Ni<sub>2</sub>CoFe<sub>2</sub> (R-3m), (10-11) facet, 8.5 Å slab | r2SCAN meta-GGA (remark: doubtful: the cells may differ in a second way, such as a distortion that only some of them made, so their differences needn't come from the stated change) | vacuum work function: 4.56 eV
SnCd<sub>2</sub>S<sub>4</sub> (I-42m) | HSE06 hybrid DFT | volume per atom: 27.2 Å³ per atom
VNbNa<sub>2</sub>S<sub>4</sub> (P-6m2), neutral sulfur antisite on the sodium site (S<sub>Na</sub>), supercell size: 32 atoms | DFT (PBEsol) | calculated width of the largest electronic gap close to E<sub>F</sub>: 0.258 eV | calculated highest occupied to lowest unoccupied eigenvalue gap: 0.000 eV
AgTiZr (P4/nmm), (001) facet, 9.3 Å slab | HSE06 hybrid DFT | vacuum work function: 4.14 eV
Zr<sub>8</sub>Sc (P6/mmm), (10-10) facet, 22.3 Å slab | r2SCAN meta-GGA | E<sub>surf</sub>: 1.98 J/m2
Co<sub>2</sub>Cr (Cmcm), (010) facet, 19.1 Å slab | DFT (PBEsol) | average nearest-neighbor distance: 2.408 Å | film thickness t from the outermost nuclear positions: 17.67 Å | minimum atomic pair distance r<sub>min</sub>: 2.386 Å
LaS2 (Pnma), P substituting for S (site 2 of 3), 1 in 32 | GAM (remark: doubtful: it includes the strain energy of another functional's geometry) | substitutional energy: 1.18 eV
AlInBP<sub>3</sub> (P3m1) | r²SCAN+D4 | orientationally averaged effective hole mass (harmonic average): 0.276 m_0
Al<sub>16</sub>IrCu<sub>15</sub>O<sub>32</sub> (R-3m) | r²SCAN+D3(BJ)-ATM | highest spin moment of any atom: 0.926 μ_B
Ag<sub>3</sub>Ni<sub>4</sub>Co<sub>5</sub> (Cm) | MACE-MPA-0 (machine-learned potential) | incompressibility: 145 GPa
pyrite-type PdN2 (Pa-3), In substituting for Pd, 1 in 8 | HSE06 hybrid DFT | calculated highest occupied to lowest unoccupied eigenvalue gap: 0.000 eV
melilite-type CuSr<sub>2</sub>Si<sub>2</sub>O<sub>7</sub>, bismuth replacing copper (Bi<sub>Cu</sub>), 1/4 substitution | HSE06 hybrid DFT | calculated highest occupied to lowest unoccupied eigenvalue gap: 0.106 eV | net magnetic moment of the simulation cell (spin only): 2 μ_B | highest spin moment of any atom: 0.774 μ_B
V<sub>2</sub>LaSi<sub>2</sub>C (P4/mmm), neutral carbon-site vacancy (v<sub>C</sub>), 24-atom host supercell, chemical potentials taken from the elemental phases | r2SCAN meta-GGA | defect formation energy: 1.14 eV
HgGeSe (P2<sub>1</sub>/m), (010) facet, 9.9 Å slab | HISS+SOC | electron affinity χ: 4.35 eV
Zn<sub>5</sub>Pd (P-62m), neutral zinc-site vacancy (V<sub>Zn</sub>) (next to 2 Pd and 10 Zn), supercell size: 36 atoms | HSE06 hybrid DFT | DOS near E<sub>F</sub> (about ±0.4 eV): 0.234 states/eV per atom
CdZn2S3 (P63mc), Mg substituting for Zn (site 2 of 2), 1 in 16 | DD-PBE0 | calculated width of the largest electronic gap close to E<sub>F</sub>: 2.887 eV | calculated highest occupied to lowest unoccupied eigenvalue gap: 2.887 eV
Sc12ZrIn3 (P4/mmm), Ga substituting for In (site 2 of 2), 1 in 6 | DFT (PBEsol) | substitutional energy: 0.02 eV
Ga<sub>2</sub>Mg<sub>5</sub> (C2/c), zinc replacing gallium (Zn<sub>Ga</sub>), 1/8 substitution | AM05 (remark: doubtful: it includes the strain energy of another functional's geometry) | substitutional energy: 0.47 eV
orthorhombic AlAgO<sub>2</sub>, niobium replacing aluminum (Nb<sub>Al</sub>), 1/8 substitution | WC (remark: doubtful: it includes the strain energy of another functional's geometry) | substitutional energy: 1.53 eV
Ca4MgAg3 (P4/mmm), neutral Ca vacancy, 32-atom cell, from the pure elements | r2SCAN meta-GGA | defect formation energy: 0.45 eV
Ag<sub>6</sub>Pd<sub>2</sub>Mg (C2/m), (100) facet, 11.5 Å slab | SOGGA (remark: doubtful) | DOS near E<sub>F</sub> (about ±0.2 eV): 0.345 states/eV per atom
PbSrBa<sub>2</sub>O<sub>5</sub> (P-42m) | MS1 (remark: doubtful) | orientationally averaged effective hole mass (harmonic average): 1.301 m_0
MoZrO<sub>4</sub> (Cmmm), (100) facet, 6.7 Å slab | PBEsol+SOC | magnetic moment: 0.33 μB per atom
Ti<sub>5</sub>ZrC<sub>6</sub> (P-3m1), neutral titanium-site vacancy (V<sub>Ti</sub>) (site 3 of 3), 48-atom host supercell, chemical potentials taken from the elemental phases | DFT (PBEsol) (remark: doubtful: the cell's symmetry or starting geometry may have kept it from a lower structure) | defect formation energy: 9.49 eV
Zr<sub>2</sub>S<sub>3</sub> (R-3) | r2SCAN meta-GGA | E<sub>form</sub>: -1.85 eV atom⁻¹
AgCo<sub>2</sub>Ru (P3m1), (11-20) facet, 6.6 Å slab | DFT (PBEsol) | DOS near E<sub>F</sub> (about ±0.2 eV): 1.059 states/eV per atom | spin polarization around the Fermi energy: -27.26 % | highest spin moment of any atom: 1.860 μ_B
NiGeO<sub>3</sub> (R-3) | PET-OMat-S (machine-learned potential) | wavenumber of the lowest-lying optical phonon at the Brillouin zone centre (negative if imaginary): 165.2 cm-1
BiFeO<sub>4</sub> (I4<sub>1</sub>md), neutral bismuth antisite on the iron site (Bi<sub>Fe</sub>), supercell size: 36 atoms | PBEsol+DMFT | largest long-lived d-shell local moment in the paramagnetic state: 4.549 μ_B | largest instantaneous d-shell moment m<sub>inst</sub>: 4.600 μ_B
V<sub>4</sub>N<sub>3</sub> (I4/mmm), (100) facet, 8.1 Å slab | PET-OMAD-S (machine-learned potential) | E<sub>surf</sub>: 1.32 J/m2
Mn<sub>6</sub>SiGe<sub>3</sub> (R3m) | PBEsol+DMFT | largest long-lived d-shell local moment in the paramagnetic state: 2.144 μ_B | largest instantaneous d-shell moment m<sub>inst</sub>: 2.772 μ_B
Mn<sub>2</sub>CaNAs (Cmcm), neutral manganese antisite on the calcium site (Mn<sub>Ca</sub>), supercell size: 30 atoms | B3LYP | calculated width of the largest electronic gap close to E<sub>F</sub>: 1.760 eV | calculated highest occupied to lowest unoccupied eigenvalue gap: 1.760 eV | net magnetic moment of the simulation cell (spin only): 5 μ_B | highest spin moment of any atom: 4.170 μ_B
BiPt<sub>2</sub>Y<sub>2</sub> (P4/mbm), (100) facet, 7.9 Å slab | r²SCAN+SOC (remark: doubtful: it includes the strain energy of another functional's geometry) | E<sub>surf</sub>: 1.21 J/m2